Simulation summary

Q: What does r²SCAN with semicore states give for an O atom (bonded to 1 In, 1 Ga and 2 Zn at 1.91 to 2.12 Å) in amorphous In-Ga-Zn oxide (In:Ga:Zn = 1:1:2) (defect-free, quenched sample 3) (remark: such values missed their lab check; a learned potential made the glass)?
A: The ¹⁷O QCC (C_Q) is 2.24 MHz.

Task: estimate the r²SCAN result for an O atom (bonded to 4 In at 2.19 to 2.25 Å) in amorphous multicomponent oxide with In, Ga and Zn cations in a mole ratio of 10:1:1 (defect-free, quenched sample 4) (remark: such values missed their lab check; a learned potential made the glass).
Answer: ¹⁷O QCC (C_Q) -1.93 MHz and η (EFG) 0.68

Q: What does HSE06 on r²SCAN geometries give for an O atom (bonded to 3 In; 3.33 Å from the defect) at interstitial H (charge -1; as H on metal; nearest metals Ga at 1.5 Å, In at 2.3 Å, In at 2.9 Å, In at 3.1 Å and In at 3.3 Å) in amorphous multicomponent oxide with In, Ga and Zn cations in a mole ratio of 2:1:1 (remark: such values missed their lab check; a learned potential made the glass; usually not the lowest form at this charge; includes a lasting rearrangement of the glass)?
A: The ¹⁷O QCC (C_Q) is 3.97 MHz.

Q: What does r²SCAN give for an O atom (bonded to 1 In, 1 Ga and 1 Zn; 3.77 Å from the defect) at interstitial H (charge -1; as a hydroxyl; nearest metals Ga at 2.3 Å, Zn at 2.5 Å, Ga at 2.7 Å, Ga at 2.8 Å and Zn at 3.0 Å) in reduced-density amorphous InGaZnO₄ (ρ = 4.75 g cm⁻³) (remark: such values missed their lab check; a learned potential made the glass; it may ionize in a larger cell; metals trap two of the electrons, and in HSE06 such forms are almost never as stable as charge +1; includes a lasting rearrangement of the glass)?
A: The ¹⁷O QCC (C_Q) is 6.14 MHz and the η (EFG) is 0.16.

Q: What does r²SCAN give for an O atom (bonded to 1 In and 2 Zn; 2.97 Å from the defect) at interstitial H (charge -1; as a hydroxyl; nearest metals Ga at 2.4 Å, Ga at 2.5 Å, Zn at 2.6 Å, Zn at 2.7 Å and In at 2.8 Å) in amorphous multicomponent oxide with In, Ga and Zn cations in a mole ratio of 1:3:2 (remark: such values missed their lab check; a learned potential made the glass; metals trap two of the electrons, and in HSE06 such forms are almost never as stable as charge +1; the sign means little, as η is near 1)?
A: The ¹⁷O QCC (C_Q) is -4.71 MHz and the η (EFG) is 0.99.

Task: estimate the HSE06 on r²SCAN geometries result for an O atom (bonded to 1 In and 2 Ga; 2.45 Å from the defect) at interstitial H (charge -1; as H on metal; nearest metals Ga at 1.6 Å, Zn at 1.7 Å, Ga at 2.5 Å, Ga at 3.0 Å and In at 3.0 Å) in amorphous multicomponent oxide with In, Ga and Zn cations in a mole ratio of 2:3:1 (remark: such values missed their lab check; a learned potential made the glass; usually not the lowest form at this charge; includes a lasting rearrangement of the glass).
Answer: ¹⁷O QCC (C_Q) 5.59 MHz

Task: estimate the r²SCAN result for an O atom (bonded to 1 In and 2 Ga at 1.86 to 2.20 Å) in amorphous multicomponent oxide with In, Ga and Zn cations in a mole ratio of 1:2:1 (defect-free, quenched sample 2) (remark: such values missed their lab check; a learned potential made the glass).
Answer: ¹⁷O QCC (C_Q) 5.87 MHz and η (EFG) 0.46

Q: What does HSE06 on r²SCAN geometries give for an O atom (bonded to 1 Ga and 3 Zn at 1.89 to 2.05 Å) in amorphous multicomponent oxide with In, Ga and Zn cations in a mole ratio of 1:3:6 (defect-free, quenched sample 2) (remark: such values missed their lab check; a learned potential made the glass)?
A: The ¹⁷O QCC (C_Q) is -1.96 MHz.

Q: What does r²SCAN give for an O atom (bonded to 1 Ga and 3 Zn; 2.75 Å from the defect) at interstitial H (charge +1; as a hydroxyl; nearest metals Zn at 2.3 Å, Ga at 2.4 Å, Zn at 2.7 Å, In at 2.8 Å and Ga at 2.9 Å) in amorphous In-Ga-Zn oxide (In:Ga:Zn = 3:1:2) (remark: such values missed their lab check; a learned potential made the glass)?
A: The ¹⁷O QCC (C_Q) is -2.37 MHz and the η (EFG) is 0.20.

Task: estimate the r²SCAN result for an O atom (bonded to 2 In and 1 Ga; 3.44 Å from the defect) at an O vacancy (charge 0; the missing O was bonded to 1 In and 2 Ga; nearest metals In at 1.7 Å, Ga at 1.8 Å, Ga at 2.5 Å, Ga at 3.3 Å and In at 3.4 Å) in amorphous indium-gallium oxide (2:1 In:Ga) (remark: such values missed their lab check; a learned potential made the glass; includes a lasting rearrangement of the glass).
Answer: ¹⁷O QCC (C_Q) 4.54 MHz and η (EFG) 0.34

Q: What does r²SCAN give for an O atom (bonded to 1 In and 3 Zn; 2.80 Å from the defect) at an O vacancy holding two H (charge +2; as one H on metal and a hydroxyl; the missing O was bonded to 1 In and 3 Zn; nearest metals Zn at 1.9 Å, Zn at 2.2 Å, In at 2.3 Å, Zn at 2.8 Å and Zn at 3.1 Å) in amorphous indium-zinc oxide (1:5 In:Zn) (remark: such values missed their lab check; a learned potential made the glass)?
A: The ¹⁷O QCC (C_Q) is 3.35 MHz and the η (EFG) is 0.61.

Q: What does LAK on r²SCAN geometries give for an O atom (bonded to 1 In and 2 Zn; to 2 In and 2 Zn without the defect; 2.80 Å from the defect) at an O vacancy holding one H (charge -1; as H on metal; the missing O was bonded to 1 In, 1 Ga and 1 Zn; nearest metals Zn at 1.8 Å, In at 1.8 Å, In at 2.8 Å, In at 2.9 Å and Ga at 3.1 Å) in amorphous multicomponent oxide with In, Ga and Zn cations in a mole ratio of 4:2:3 (remark: such values missed their lab check; a learned potential made the glass; metals trap two of the electrons, and in HSE06 such forms are almost never as stable as charge +1)?
A: The ¹⁷O QCC (C_Q) is -2.38 MHz.

Q: What does LAK on r²SCAN geometries give for an O atom (bonded to 4 Ga at 1.89 to 2.24 Å) in amorphous form of Ga₂O₃ (defect-free, quenched sample 4) (remark: such values missed their lab check; a learned potential made the glass)?
A: The ¹⁷O QCC (C_Q) is 2.55 MHz.

Q: What does HSE06 on r²SCAN geometries give for an O atom (bonded to 3 In and 1 Zn; 3.90 Å from the defect) at an O vacancy holding two H (charge 0; as two H on metals; the missing O was bonded to 4 In; nearest metals In at 2.1 Å, In at 2.2 Å, In at 2.7 Å, In at 3.0 Å and In at 3.5 Å) in amorphous indium-zinc oxide (2:1 In:Zn) (remark: such values missed their lab check; a learned potential made the glass; the structure isn't a minimum in HSE06)?
A: The ¹⁷O QCC (C_Q) is -3.03 MHz.

Q: What does r²SCAN give for an O atom (bonded to 1 In, 2 Ga and 1 Zn at 1.89 to 2.56 Å) in amorphous multicomponent oxide with In, Ga and Zn cations in a mole ratio of 3:2:1 (defect-free, quenched sample 1) (remark: such values missed their lab check; a learned potential made the glass)?
A: The ¹⁷O QCC (C_Q) is 4.55 MHz and the η (EFG) is 0.37.

Task: estimate the r²SCAN result for an O atom (bonded to 4 Zn; 3.28 Å from the defect) at an O vacancy (charge +2; the missing O was bonded to 4 Zn; nearest metals Zn at 2.4 Å, Zn at 2.5 Å, Zn at 2.6 Å, Zn at 2.6 Å and Zn at 3.3 Å) in amorphous indium-zinc oxide (1:3 In:Zn) (remark: such values missed their lab check; a learned potential made the glass; includes a lasting rearrangement of the glass).
Answer: ¹⁷O QCC (C_Q) 2.24 MHz and η (EFG) 0.76